Calculated properties

| formula | space group | system | theory | E_surf [J m-2] |
|---|---|---|---|---|
| CaNiCo2O6(001) surface | C2/m | no spin | r²SCAN+rVV10 | 1.40 |